Calculations on O vacancy in the vicinity of the a-SiO2/a-ZrO2 interface (interface 2, depth 0.6 Å into a-ZrO2, CN(Si) = 1, CN(Zr) = 2) with DFT-HSE06 (remark: one site in one model; the glass itself may hold the carrier; includes a wider rearrangement of the stack; not converged with the cell's size; this method missed its lab check; includes rebonding) yield a vertical defect level above the valence band edge of amorphous ZrO2, charge state -2 to -1 of 3.81 eV, an E_rel (q: -2 → -1, after the vertical transition) of 1.14 eV and a configuration-coordinate difference ΔQ between the -1 and -2 charge states of 6.5 amu^½ Å.